Task: estimate the HSE06 result for an N vacancy with added 2 F near the interface of pseudomorphic Al0.25Ga0.75N on GaN(0001) (Al₀.₂₅Ga₀.₇₅N/GaN interface 1, gallium-polar (0001) orientation of the GaN, 1.6 Å into the GaN) (remark: one site in one model; not checked against measurements).
Answer: binding energy (positive if bound) relative to 2 separate atoms of interstitial F 5.1 Å into the GaN (Fermi level at the VBM of GaN) 9.87 eV, binding energy (positive if bound) relative to 2 separate atoms of interstitial F 5.1 Å into the GaN (Fermi level at mid-gap of GaN) 7.57 eV and binding energy (positive if bound) relative to 2 separate atoms of interstitial F 5.1 Å into the GaN (Fermi level at the CBM of GaN) 4.16 eV